formula	space group	system	method	remark	Fermi contact term for ⁶⁹Ga [MHz]	b(⁶⁹Ga) (axial hf term, A∥ = a + 2b) [MHz]
wurtzite GaN	P63mc	Re on Ga's site, charge +1, spin 1/2, about Cs symmetry, nucleus: Ga with 4 N at 1.93 to 1.98 Å, 3.28 Å from the atom with the most spin, mean of 2 alike	HSE06	the isotropic part lacks core polarization	54.7	3.52
zinc-blende GaP	F-43m	O on P's site next to Si on Ga's site, charge +1, spin 1/2, about Cs symmetry, nucleus: Ga with 4 P at 2.36 to 2.38 Å, 3.8 Å from the atom with the most spin, mean of 2 alike	HSE06	this charge is never the stable one; the isotropic part lacks core polarization	51.8	2.98
monoclinic gallia	-	Ti_Ga-Ge_Ga pair, charge +1, spin 1/2, on the Ga site with 4 O at a mean 1.84 Å and the Ga site with 6 O at a mean 2.00 Å, about C1 symmetry, nucleus: Ga with 4 O at 1.83 to 1.87 Å, 3.43 Å from the atom with the most spin	r²SCAN on HSE06 geometries	rough, as it's sensitive to the k-mesh; the isotropic part lacks core polarization; in a test radical the isotropic part was over 25% off the all-electron value	13.1	0.61